DFT results

Q: What does rev-vdW-DF2//r2SCAN+rVV10 give for the reaction GaMe3 → GaMe2* + Me* (dissociative adsorption) on bare Ge(100) showing the p(2×2) buckled-dimer structure (A = 1.28 nm² per surface cell) (remark: not checked against measurements)?
A: The energy of adsorption before reaction, with negative values for bound states is -0.42 eV, the E(product) − E(separated reactants) is -1.68 eV and the product energy referenced to the separated reactants, at the energetically preferred site found is -1.72 eV.

Q: What does RPBE//r2SCAN+rVV10 give for the etch step *TiCl + HCl(g) → *TiCl-Cl + H (on 1 O) (HCl splitting its H-Cl bond; once the site has reacted with 1 HCl) on clean TiO2(110) (rutile) (surface area of 1.15 nm² per cell) (remark: not checked against measurements; sensitive to the slab's thickness)?
A: The energy of adsorption before the reaction step (negative if bound) is 0.07 eV.

Q: What does rev-vdW-DF2//r2SCAN+rVV10 give for the reaction O-GaCl2* + H → O-GaCl* + HCl (ligand's removal by a hydrogen atom; following O-H* + GaCl3 → O-GaCl2* + HCl; the grafted Ga is bonded to one O and one OH of the surface) on hydroxylated (101) surface of α-cristobalite SiO2, 4.9 OH nm⁻², all single silanols (A = 1.63 nm² per surface cell) (remark: not checked against measurements)?
A: The energy of adsorption before reaction, with negative values for bound states is -0.09 eV, the reaction energy from separated reactants to separated products is -0.33 eV, the reaction energy excluding product desorption (separated reactants to adsorbed products) is -0.69 eV and the desorption energy of the gas-phase product is 0.37 eV.

Task: estimate the RPBE//r2SCAN+rVV10 result for the reaction PH3(g) → PH2* + H* (dissociative adsorption; PH2 goes to the Ga atom and H to the N atom) at two bonded surface atoms (bare Ga and bare N) on clean GaN(11-20) (1.14 nm² cell) (remark: not checked against measurements).
Answer: energy change on reactant adsorption (adsorbed minus separated) -0.36 eV and E(product) − E(separated reactants) -0.98 eV

Task: estimate the r2SCAN+rVV10 result for the ligand transfer F* + Hhfac → hfac* + HF, which hands hfac to a top Si atom (originally bonded to 3 N and 1 F) on β-Si3N4(0001) with 6.0 F and 6.0 NH per nm² (1.50 nm² cell) (remark: not checked against measurements).
Answer: energy of adsorption before the reaction step (negative if bound) -0.63 eV, E(adsorbed products) − E(separated reactants) 0.35 eV and reaction energy from the separated reactants to the separated products, in the surface's lowest form found 0.62 eV

Task: estimate the ωB97M-V//r2SCAN+rVV10 result for the ligand transfer O* + PCl3 → O-PCl2* + Cl*, which hands Cl to a top Y atom (originally bonded to 5 O) on pristine bixbyite Y2O3(111) surface (surface area of 1.94 nm² per cell) (remark: not checked against measurements).
Answer: energy of adsorption before the reaction step (negative if bound) -0.94 eV

Task: estimate the rev-vdW-DF2//r2SCAN+rVV10 result for the reaction GeH4(g) → GeH3* + H* (dissociative adsorption; GeH3 goes to the Al atom and H to the N atom) at two top atoms that face each other across a trough (bare Al and bare N) on AlN(10-10) surface without adsorbates (A = 1.23 nm² per surface cell) (remark: not checked against measurements).
Answer: energy of adsorption before reaction, with negative values for bound states -0.51 eV and E(product) − E(separated reactants) -1.84 eV

Q: What does RPBE//r2SCAN+rVV10 give for the reaction MoCl5 → MoCl4* + Cl* (dissociative adsorption) on bare Ni(111) facet (A = 0.83 nm² per surface cell) (remark: not checked against measurements)?
A: The energy of adsorption before reaction, with negative values for bound states is -1.63 eV, the E(product) − E(separated reactants) is -1.56 eV and the product energy referenced to the separated reactants, at the energetically preferred site found is -1.77 eV.